## AlB3N4 (P-6m2), under 8 GPa pressure
PBE+D3(BJ) results
lattice constant a: 2.685 angstrom
lattice constant c: 11.33 angstrom
crystal density: 2.708 g/cm^3
mean NN distance: 1.550 angstrom
shortest center-to-vertex distance in the N coordination polyhedron: 1.550 angstrom
distance from N to its farthest first-shell neighbor: 1.550 angstrom